{"compound": "hydroxylated monoclinic HfO2(-111) surface (2.3 terminal OH/nm², 2.3 bridging OH/nm²)", "system": "Br atom (bonded to Hf) of intact adsorbed HfBr4, areal coverage of 0.76 per square nanometer", "method": "PBEsol ΔSCF on r2SCAN+rVV10 geometries", "remark": "not checked against measurements; at best metastable, as a reacted form is lower; a bond of the surface opens", "core-level Br 3d5/2 binding-energy shift (relative to Br bonded to Hf in gaseous HfBr4) [eV]": -2.57}